Simulation summary

Al1 Ru3 Sc2 in P6_3/mmc; r2SCAN; free-carrier plasma energy without interband screening 3.40 eV; minimum unscreened plasma energy over polarizations 3.17 eV; lowest plasmon frequency 16.62 eV; −ε′/ε″ (633 nm) 0.07; αs (opaque sample) 36 %; visible light transmittance of a 10 nm film 17 %
Au1 Mg6 Pd2 in P4_2/mnm; r2SCAN; bulk modulus B 69 GPa
Cu4 Ir1 La1 in Cmmm; r2SCAN; average QTAIM charge of La 1.56 e; average QTAIM charge of Ir -1.04 e; average QTAIM charge of Cu -0.13 e
HfTaCo4 in F-43m; r2SCAN; total magnetic moment per atom 0.8 μ_B/atom
C10H10CdCl2N2S2 in C2/c; r2SCAN+rVV10; first-neighbor distance r(N–H) 1.03 Å; first-neighbor distance r(H–C) 1.08 Å; first-neighbor distance r(N–C) 1.35 Å; first-neighbor distance r(C–S) 1.72 Å; first-neighbor distance r(H–Cl) 2.12 Å; first-neighbor distance r(Cd–Cl) 2.49 Å
Ca2Pd3AuAs4 in P-4m2; r2SCAN; PDOS(EF) of calcium 3d orbitals per eV per atom of Ca 0.14; PDOS(EF) of palladium 4d orbitals per eV per atom of Pd 0.23; PDOS(EF) of gold 5d orbitals per eV per atom of Au 0.12; PDOS(EF) of arsenic 4s orbitals per eV per atom of As 0.036; PDOS(EF) of arsenic 4p orbitals per eV per atom of As 0.32
Ag1 F1 O4 Ru1 in C2/m; r2SCAN; principal component of the electric field gradient at the fluorine site -7.47 ×10²¹ V/m²; quadrupole asymmetry parameter for fluorine 0.86
FePtCl6·6H2O in P-1; r2SCAN+U+rVV10; first-neighbor distance r(O–H) 0.97 Å; first-neighbor distance r(Fe–O) 2.10 Å; first-neighbor distance r(H–Cl) 2.25 Å; first-neighbor distance r(Pt–Cl) 2.33 Å